Computed values

Formula & System & Method & Remark & Distance from the attacked Zr to the leaving O [Å] & Distance from the attacked Zr to the molecule's N [Å] & Distance from the molecule's N to the transferred H [Å] & Distance from the leaving O to the transferred H [Å] \\
\hline
non-crystalline Zr$_{2}$Al$_{2}$O$_{7}$ & reaction Zr-O + NH3 → Zr-NH2 + H-O of one molecule with one Zr-O bond, at one 2.17 Å bond picked for a low transition state, with the attacked Zr bonded to 7 O, and the leaving O to 1 Al and 2 Zr at angles of 99° and 138° to the bond, in the product & r2SCAN+rVV10 & a learned potential made the glass; other bonds change too; the attacked bond doesn't fully break & 2.45 & 2.38 & 2.46 & 0.98 \\